First-principles data

Cu3Al (Pmmn), C_i-V_Cu associate, vacancy on the 4e Cu site, with the a axis shorter than b by RPBE (remark: not checked against measurements; a lower pair with a displaced host atom isn't counted) → ΔEf relative to the most stable C site (Cu-rich limit set by E_f = 0 for a native defect) 0.84 eV, ΔEf relative to the most stable C site (Al-rich limit set by E_f = 0 for a native defect) 0.68 eV, relative formation energy of C (most stable site = 0) at chemical potentials midway between the two limits 0.76 eV
TiSi2 (Fddd), C_i defect, with a the shortest axis and c the longest by RPBE (remark: not checked against measurements) → ΔEf relative to the most stable C site (Si-rich limit set by E_f = 0 for a native defect) 0.09 eV